Formula  Space group  Functional  Volume [Å³/atom]
Nb5Mn  Cmmm  r2SCAN meta-GGA  16.7